With DFT (r2SCAN), we obtain for an Ir substitutional on Ga (Ir_{Ga}) in zincblende GaP (No. 216) (remark: this charge state isn't settled) a nearest-neighbour distance dNN of Ir (neighbour: P), charge -2 of 2.28 angstrom and an iridium displacement from the lattice site in the -2 charge state of 0.17 angstrom.